First-principles data

Task: estimate the DFT (r2SCAN) result for MoReNb<sub>4</sub> (#65) (P = 3 GPa).
Answer: volume per atom 16.7 Å³ per atom

Task: estimate the DFT (PBEsol) result for Mg2SiSe4 (P-3m1).
Answer: volume per atom 23.0 Å³ per atom